DFT results

According to r²SCAN, KV2SbO8 (Pnma, No. 62) has a shear modulus G of 26.1 GPa, a Young modulus of 63.4 GPa, a Poisson's ratio (μ) of 0.21, a theoretical density of 3.68 g/cc, a bulk modulus of 32.1 GPa and an A^U of 2.2.
At the r²SCAN level, CoRh5Zn4 (P4/mmm, No. 123) shows an E_f of -0.35 eV per atom.
At the r²SCAN level, TaNb6Mo (Cmmm, No. 65) shows a nearest-neighbour Nb–Mo distance of 2.81 Å, a NN Nb–Nb separation of 2.83 Å and a nearest-neighbour Ta–Nb distance of 2.84 Å.
At the r²SCAN level, Sc5Ni4Si6 (Immm, No. 71) shows a Sc-3d N(E_F) per eV per Sc atom of 0.43, a Ni-3d N(E_F) per eV per Ni atom of 0.22 and a Si-3p N(E_F) per eV per Si atom of 0.11.